DFT results

HSE06 run on monoclinic HfO2 in P21/c, substitutional vanadium impurity at the hafnium site, charge +2, spin 1/2, about C1 symmetry, nucleus: Hf with 7 O at 2.02 to 2.21 Å, 2.19 Å from the atom with the most spin (remark: hardly checked against measurements for such a metal; a lower, rearranged state exists; the isotropic part lacks core polarization) finished: isotropic ¹⁷⁷Hf hyperfine coupling a = -16.0 MHz, axial ¹⁷⁷Hf hyperfine coupling b (A∥ = a + 2b) = -0.66 MHz